First-principles data

We ran HSE06-D3(BJ)//r²SCAN+rVV10 on the etch step (*Ge)2(*GeH)SiF + HF(g) → (*Ge)(*GeH)SiF2 + *GeH (HF breaking the Si-Ge back bond; Ge in place of three of the site's Si neighbours) on Si(100) 2×1 with both atoms of every dimer bearing one H (1.18 nm² surface cell) (remark: r2SCAN+rVV10 missed its lab check on barriers) and found that its activation barrier (from the adsorbed state) is 1.63 eV, its transition-state energy (relative to the separated reactants) is 1.31 eV and its reverse barrier is 1.84 eV.
When the etch step (*O)3Si(OSi(CH3)3) + HCl(g) → (*O)2SiCl(OSi(CH3)3) + *OH (HCl breaking the Si-O back bond) on a-SiO2 with 2.1 OSiMe3/nm² and 2.1 OH/nm² (initial d(Si-O) = 1.59, 1.61, 1.65, 1.65 Å at the reacting Si, 1.65 Å bond broken, cell area 1.45 nm²) is calculated with RPBE//r²SCAN+rVV10 (remark: r2SCAN+rVV10 missed its lab check on barriers; one patch of a glass that a learned potential made; one site of one small amorphous model), the activation barrier (from the adsorbed state) is 1.84 eV, the transition-state energy (relative to the separated reactants) is 1.82 eV and the reverse barrier is 2.81 eV.